Simulation summary

ordered Ge<sub>0.25</sub>Si<sub>0.75</sub>O<sub>2</sub> in P2/m, monoclinic, on the lattice of SnSi3O8 by DFT (r2SCAN) -> direction-averaged hole mass m<sub>h</sub> (harmonic mean) 1.333 m_0, polycrystalline shear modulus in the Voigt-Reuss-Hill approximation 166.8 GPa, Young's modulus (Voigt–Reuss–Hill average) 392.2 GPa, ν (Hill average) 0.176, longitudinal sound velocity v<sub>l</sub> (polycrystalline) 9.723 km/s
HgSrPBr in Pmm2, orthorhombic, -1% uniaxial strain along [001] by PBE+D3 -> calculated smallest valence-to-conduction band gap at the same k-point 0.969 eV
Mn6AlSn in P-6m2 by DFT-PBE (remark: not the ground state) -> density 7.514 g cm⁻³, mean nearest-neighbour distance 2.533 angstrom, lattice parameter a 5.350 angstrom, unit cell dimension c 4.237 angstrom, mean Al-site bond distance (CN = 12) 2.663 angstrom
Bi<sub>2</sub>Cd<sub>2</sub>AuAg in R3m, rhombohedral, -1% biaxial strain in the (0001) plane by DFT-PBE -> out-of-plane strain ε<sub>⊥</sub> for the (0001) orientation 1.381 %
In<sub>2</sub>AgIrBa in I4mm, tetragonal, -1% uniaxial strain along [110] by DFT (r2SCAN) -> atomic volume 25.3 Å^3/atom
NiCs<sub>4</sub>Ge<sub>2</sub>O<sub>7</sub> in P-1, triclinic by PBE+U -> magnetic moment per atom 0.00 Bohr magnetons per atom
C in Fd-3m, cubic by LDA (VWN) -> direction-averaged hole mass m<sub>h</sub> (harmonic mean) 0.348 m_0 [measured: hole mass = 0.75 m_e (diamond, Hall effective mass)]
RuTiCa<sub>2</sub>O<sub>6</sub> in I4/m, tetragonal, on the lattice of Sr2TiRuO6 by PBE+rVV10L -> electronic DOS in a window of about ±0.2 eV centered on the Fermi energy 0.260 states/eV per atom, near-E<sub>F</sub> spin polarization -95.13 %, maximum local spin moment 1.401 μ_B
ordered NiGe<sub>0.25</sub>Si<sub>0.75</sub> in R3, rhombohedral, -0.5% biaxial strain in the (11-20) plane by DFT-PBEsol -> lattice parameter a 6.345 angstrom, unit cell dimension c 7.857 angstrom, density 7.086 g cm⁻³, mean nearest-neighbour distance 2.357 angstrom, shortest bond length from Si to its first coordination sphere 2.333 angstrom, distance from Si to its farthest first-shell neighbor 2.814 angstrom
GaB<sub>4</sub>N<sub>5</sub> in R3m, rhombohedral by DFT-PBEsol (remark: doubtful: two programs disagree under PBEsol) -> calculated bandgap 2.12 eV
Al<sub>3</sub>B<sub>3</sub>N<sub>4</sub>P<sub>2</sub> in P3m1, trigonal by rev-vdW-DF2 -> lattice parameter a 2.949 angstrom, unit cell dimension c 21.25 angstrom, density 2.399 g cm⁻³, mean nearest-neighbour distance 1.812 angstrom
ordered InGa<sub>0.5</sub>Al<sub>0.5</sub>O<sub>3</sub> in P-6m2, hexagonal, +2% biaxial strain in the (11-20) plane, other dimensions held by DFT-PBEsol -> energy relative to the unstrained structure 11.00 meV/atom, average in-plane stress (tensile positive) 7.839 GPa
α-PbO2 in Pbcn by DFT (LDA) (remark: doubtful: it relaxed to a cell whose proportions differ from the given one's by over 8%) -> lowest optical phonon frequency at Γ (imaginary shown as negative) 54.43 cm⁻¹
NbAlPb<sub>2</sub>O<sub>6</sub> in Amm2, orthorhombic by DFT-PBE (remark: doubtful: it includes the strain energy of another functional's geometry) -> formation enthalpy -2.10 eV/atom
ReTaB<sub>4</sub> in P-6m2, hexagonal by DFT-PBE -> formation enthalpy -0.36 eV/atom
gamma-HMnO<sub>2</sub>, at 4 GPa by MS2 -> magnetic moment per atom 0.00 Bohr magnetons per atom